Computed values

Within WC, a (1 1 0)-oriented surface of Ti4CN3 (P4/mmm) (8.5 Å thick film) is found to have a N(E) within ~0.2 eV of E_F of 0.363 states/eV per atom.
A (10-10)-oriented surface of ZrMn2 Laves phase (12.6 Å thick film) was studied in GGA-PBEsol, where its N(E) within ~0.2 eV of E_F equals 1.289 states/eV per atom, its spin polarisation near the Fermi level equals 16.05 % and its largest atomic spin magnetic moment equals 2.961 μ_B.
Within GGA-PBE, a (1 1 0)-oriented surface of TiTaRu2 (P4/mmm) (6.5 Å thick film) (remark: doubtful) is found to have a N(E) within ~0.2 eV of E_F of 0.750 states/eV per atom.
Within DFT-LDA, a slab cut parallel to the (001) plane of AuGa (t ≈ 13 Å, outermost Ga atoms replaced with Al) is found to have a N(E) within ~0.2 eV of E_F of 0.341 states/eV per atom.
Within r²SCAN, vulcanite CuTe is found to have a N(E) within ~0.2 eV of E_F of 0.376 states/eV per atom and an average Fermi velocity of 6.907 10⁵ m/s.
Within r²SCAN+rVV10, a slab cut parallel to the (110) plane of AuGaAl (t ≈ 11 Å, outermost Al atoms replaced with In) is found to have a N(E) within ~0.2 eV of E_F of 0.306 states/eV per atom.
MoPt2-type VPt2 (Immm) was studied in GGA-PBE, where its N(E) within ~0.2 eV of E_F equals 0.721 states/eV per atom and its average Fermi velocity equals 4.452 10⁵ m/s.
Within r²SCAN, a (0 1 0)-oriented surface of PdNi3Si4 (P2_1/m) (8.5 Å thick film) is found to have a N(E) within ~0.2 eV of E_F of 0.357 states/eV per atom.
Within rev-vdW-DF2, a (1 1 0)-oriented surface of B2 WMo (Pm-3m) (17.8 Å thick film) is found to have a N(E) within ~0.2 eV of E_F of 0.665 states/eV per atom.
Within r²SCAN+D3(BJ), the (0001) surface of Lu (P63/mmc) (13.4 Å film) is found to have a N(E) within ~0.2 eV of E_F of 2.169 states/eV per atom.
A sheet of TaTe2 (R-3m) (2 layers) was studied in DFT-LDA, where its N(E) within ~0.2 eV of E_F equals 0.627 states/eV per atom.
Within GGA-PBE, a (1 1 1)-oriented surface of delta-TiH2 (17.9 Å thick film) is found to have a N(E) within ~0.2 eV of E_F of 0.675 states/eV per atom.
A (11-20)-oriented surface of CeNiAs (P6_3/mmc) (6.1 Å thick film) was studied in GGA-PBEsol (remark: doubtful), where its N(E) within ~0.2 eV of E_F equals 2.094 states/eV per atom and its spin polarisation near the Fermi level equals 71.08 %.
A (1 1 0)-oriented surface of AuLiGa (F-43m) (14.9 Å thick film) was studied in PBE+D3(BJ), where its N(E) within ~0.2 eV of E_F equals 0.424 states/eV per atom.
A sheet of GaTaTe4 (P2/m) (2 layers) was studied in DFT-LDA, where its N(E) within ~0.2 eV of E_F equals 0.428 states/eV per atom.
Within revPBE, hcp Fe (remark: doubtful) is found to have a N(E) within ~0.2 eV of E_F of 1.242 states/eV per atom and an average Fermi velocity of 3.627 10⁵ m/s.